Ta$_3$W$_4$Cr (space group P4/mmm, No. 123) / SOGGA / N(E) within ~0.2 eV of E$_F$: 0.500 states/eV per atom
Cu11Al (space group P-62m), (10-10) surface, 11.4 Å film / BEEF-vdW (remark: doubtful) / N(E) within ~0.2 eV of E$_F$: 0.353 states/eV per atom
(1 1 0)-oriented La$_8$AuZn$_2$ surface (space group C2/m, No. 12), 10.0 Å thick film / PBEsol+D3(BJ) / N(E) within ~0.2 eV of E$_F$: 1.425 states/eV per atom
(10$\bar{1}$0)-oriented Mg$_3$Pt$_2$PdGa$_3$ surface (space group P$\bar{6}$2m, No. 189), 18.1 Å thick film / HSE (remark: doubtful) / N(E) within ~0.2 eV of E$_F$: 0.283 states/eV per atom
(1 1 0)-oriented Pt$_3$Pd$_2$ surface (space group I4/mmm, No. 139), 7.8 Å thick film / r²SCAN+SOC / N(E) within ~0.2 eV of E$_F$: 1.470 states/eV per atom
Fe$_5$Ni$_6$Ge, (001) slab, slab thickness of about 10 Å, indexed in the ordered cell, Fe atoms nearest the surface replaced with Co / r²SCAN / N(E) within ~0.2 eV of E$_F$: 0.588 states/eV per atom / spin polarization around the Fermi energy: -53.19 % / maximum spin magnetic moment on a single atom: 3.006 μ_B
TiCoNi$_2$Al$_2$, (010) slab, slab thickness of about 12 Å, indexed in the ordered cell, Al atoms nearest the surface replaced with Cu / GGA-PBEsol / N(E) within ~0.2 eV of E$_F$: 0.673 states/eV per atom
(10$\bar{1}$0)-oriented ZrTaAlC surface (space group P6$_3$mc, No. 186), 8.2 Å thick film / GGA-PBEsol / N(E) within ~0.2 eV of E$_F$: 0.618 states/eV per atom
(11$\bar{2}$0)-oriented Ba$_2$Pt$_2$Al surface (space group R$\bar{3}$m, No. 166), 6.5 Å thick film / HISS (remark: doubtful) / N(E) within ~0.2 eV of E$_F$: 0.546 states/eV per atom
(10$\bar{1}$0)-oriented La$_2$Cu$_3$Al surface (space group P6$_3$/mmc, No. 194), 14.4 Å thick film / vdW-DF2 / N(E) within ~0.2 eV of E$_F$: 0.637 states/eV per atom
(0 1 0)-oriented Mo$_2$AsS$_2$ surface (space group P2$_1$/m, No. 11), 6.3 Å thick film / r²SCAN+rVV10 / N(E) within ~0.2 eV of E$_F$: 0.483 states/eV per atom
(1 1 0)-oriented Co$_2$AlSi surface (space group P4/mmm, No. 123), 11.4 Å thick film / SCAN+rVV10 / N(E) within ~0.2 eV of E$_F$: 0.585 states/eV per atom
(1 1 0)-oriented Hf$_2$MnRh surface (space group Fm$\bar{3}$m, No. 225), 11.2 Å thick film / r²SCAN / N(E) within ~0.2 eV of E$_F$: 0.542 states/eV per atom / spin polarization around the Fermi energy: -28.57 % / maximum spin magnetic moment on a single atom: 3.357 μ_B
(1 1 0)-oriented HfAgZn surface (space group I4mm, No. 107), 10.8 Å thick film / DFT-LDA / N(E) within ~0.2 eV of E$_F$: 0.707 states/eV per atom
(0 1 0)-oriented RuIrCo$_4$ surface (space group Amm2, No. 38), 7.8 Å thick film / GGA-PBEsol / N(E) within ~0.2 eV of E$_F$: 1.294 states/eV per atom / spin polarization around the Fermi energy: -38.57 % / maximum spin magnetic moment on a single atom: 1.876 μ_B
(1 1 0)-oriented TaRuCoGa surface (space group F$\bar{4}$3m, No. 216), 8.5 Å thick film / r²SCAN / N(E) within ~0.2 eV of E$_F$: 0.574 states/eV per atom / spin polarization around the Fermi energy: 8.60 % / maximum spin magnetic moment on a single atom: 1.169 μ_B